When ZrTeF2 (Pmmn) (using the ThTeF2 cell parameters) is calculated with r2SCAN, the E_onset (α = 10 μm⁻¹) is 1.383 eV, the reflectance at 589 nm is 43.96 %, the refractive index at 589 nm is 3.501, the k at 589 nm is 2.175, the refractive index at 193 nm is 1.710 and the k at 193 nm is 0.895. When O3-ScNaO2 (R-3m) ([0001], [1-100] shear strain component = +6.75%) is calculated with TPSS, the E_onset (α = 10 μm⁻¹) is 4.868 eV, the reflectance at 589 nm is 11.63 %, the refractive index at 589 nm is 2.035, the k at 589 nm is 0.000, the refractive index at 193 nm is 2.322 and the k at 193 nm is 0.849. We ran r2SCAN on LuAlO3 (LuAP) (R3m) (using the BiAlO3 cell parameters) and found that its E_onset (α = 10 μm⁻¹) is 5.651 eV, its reflectance at 589 nm is 11.58 %, its refractive index at 589 nm is 2.032, its k at 589 nm is 0.000, its refractive index at 193 nm is 2.773 and its k at 193 nm is 0.785. When unstrained LuAlO3 (Pnma) is measured, the refractive index is 1.94 (298 K, Ce-activated). When ZnS (zinc sulfide) (P63/mmc) is calculated with HSE06, the E_onset (α = 10 μm⁻¹) is 4.195 eV, the reflectance at 589 nm is 14.34 %, the refractive index at 589 nm is 2.219, the k at 589 nm is 0.000, the refractive index at 193 nm is 2.577 and the k at 193 nm is 1.382. Experimentally, ZnS (phase not stated) has a refractive index of 2.368 (single crystal, at 589.3 nm, 300 K). We ran HSE06 on Bi2Ca5O2 (P4/mmm) (under biaxial strain of +3.6% in the (001) plane) and found that its E_onset (α = 10 μm⁻¹) is 2.218 eV, its reflectance at 589 nm is 28.20 %, its refractive index at 589 nm is 3.218, its k at 589 nm is 0.368, its refractive index at 193 nm is 0.997 and its k at 193 nm is 1.642. When 2H-tungsten ditelluride (4 GPa) is calculated with LDA, the E_onset (α = 10 μm⁻¹) is 1.387 eV, the reflectance at 589 nm is 47.84 %, the refractive index at 589 nm is 4.950, the k at 589 nm is 1.600, the refractive index at 193 nm is 1.632 and the k at 193 nm is 2.216. When Ca3WO6 (tricalcium tungstate) (P21/c) (-1.2% [100] uniaxial strain) is calculated with PBEsol, the E_onset (α = 10 μm⁻¹) is 3.633 eV, the reflectance at 589 nm is 16.45 %, the refractive index at 589 nm is 2.364, the k at 589 nm is 0.000, the refractive index at 193 nm is 1.933 and the k at 193 nm is 0.343. When ScLaOS2 (P4/nmm) is calculated with HSE06, the E_onset (α = 10 μm⁻¹) is 3.285 eV, the reflectance at 589 nm is 20.04 %, the refractive index at 589 nm is 2.621, the k at 589 nm is 0.018, the refractive index at 193 nm is 2.144 and the k at 193 nm is 1.261. We ran LDA on InS (Pnnm) (+3.38% shear strain between [010] and [100]) (remark: doubtful: it relaxed to a cell whose proportions differ from the given one's by over 8%) and found that its E_onset (α = 10 μm⁻¹) is 1.775 eV, its reflectance at 589 nm is 36.66 %, its refractive index at 589 nm is 3.988, its k at 589 nm is 0.551, its refractive index at 193 nm is 1.786 and its k at 193 nm is 2.198. When Pb3GeS2Se2 (Cmmm) is calculated with TASK, the E_onset (α = 10 μm⁻¹) is 1.935 eV, the reflectance at 589 nm is 43.41 %, the refractive index at 589 nm is 4.742, the k at 589 nm is 0.742, the refractive index at 193 nm is 0.791 and the k at 193 nm is 1.913. We ran PBEsol on Pb2HfSrO6 (F-43m) and found that its E_onset (α = 10 μm⁻¹) is 3.496 eV, its reflectance at 589 nm is 19.40 %, its refractive index at 589 nm is 2.574, its k at 589 nm is 0.000, its refractive index at 193 nm is 2.068 and its k at 193 nm is 1.250. We ran HSE06 on CdAg2SiS2Se2 (C2) (under biaxial strain of +1.6% in the (001) plane) and found that its E_onset (α = 10 μm⁻¹) is 3.393 eV, its reflectance at 589 nm is 19.66 %, its refractive index at 589 nm is 2.587, its k at 589 nm is 0.114, its refractive index at 193 nm is 2.110 and its k at 193 nm is 1.431.